With WC, we obtain for the WC-type VN (11-20) surface (No. 187) (slab thickness = 6.8 Å) (remark: doubtful: it includes the strain energy of another functional's geometry) a surface energy of 3.82 J/m2. Calculations on the CoRu (11-20) surface (No. 166) (slab thickness = 5.2 Å) with GGA-PBEsol yield a mean distance to the nearest neighbour of 2.439 Å, a distance between the film's outermost nuclei of 3.638 Å and a shortest distance between two atoms of 2.426 Å. With MACE-MPA-0 (machine-learned potential), we obtain for Mo3FeCo2B3 (No. 38) a bulk modulus of 312 GPa. Calculations on the CsRbCu2O4 (010) surface (No. 38) (slab thickness = 5.1 Å) with rSCAN yield an ionization energy of 3.22 eV. With GGA-PBEsol, we obtain for the GaAlP2 (11-20) surface (No. 160) (slab thickness = 7.8 Å) an electron affinity of 4.32 eV. With vdW-DF-C09, we obtain for the TiMoN (110) surface (No. 109) (slab thickness = 5.9 Å) a work function of 3.26 eV. With r²SCAN, we obtain for a neutral Ga-on-Co antisite in Heusler Co2MnGa (Fm-3m) (32-atom cell, from the pure elements) (remark: doubtful: it includes the strain energy of another functional's geometry) a formation energy of 0.42 eV. Calculations on the WMo2 (001) surface (No. 69) (slab thickness = 6.7 Å) with optB88-vdW (remark: doubtful: it includes the strain energy of another functional's geometry) yield a surface energy of 3.03 J/m2. Calculations on CoCu2 (I4/mmm) with r²SCAN yield a net magnetic moment of 0.58 μB/atom. Calculations on the monoclinic Co3Se4 (001) surface (slab thickness = 5.3 Å) with LDA yield a net magnetic moment of 0.10 μB/atom. With GGA-PBEsol, we obtain for substitutional As on the C site (next to 4 Mo) in MoSiC2 (No. 156) (substituted fraction x = 1/16) a density of states within about 0.4 eV of the Fermi level of 0.388 states/eV per atom. Calculations on chalcopyrite AgGaSe2 with GGA-PBE yield a lattice constant a of 6.048 Å, a lattice constant c of 11.29 Å, a density of 5.394 g/cm³, a mean distance to the nearest neighbour of 2.517 Å and a shortest distance between two atoms of 2.468 Å. As measured, AgGaSe2 (I-42d) has a = 5.992 Å and a density of 5.7 g/cm³ (chalcopyrite, 298 K).